r2SCAN meta-GGA run on ZrPt5Cu2 [I4/mmm, No. 139] finished: elastic constant C11 = 322 GPa, elastic constant C12 = 157 GPa, elastic constant C13 = 200 GPa, elastic constant C33 = 258 GPa, elastic constant C44 = 117 GPa, elastic constant C66 = 98.4 GPa
r2SCAN meta-GGA run on YSiSe3 [P21/c, No. 14] finished: enthalpy of formation = -1.31 eV/atom
r2SCAN+rVV10 run on LaPtSb [P63/mmc, No. 194] finished: mean interband ε″ (800–2500 nm) = 20
r2SCAN meta-GGA run on K2TaPN4 [I-4, No. 82] finished: enthalpy of formation = -0.96 eV/atom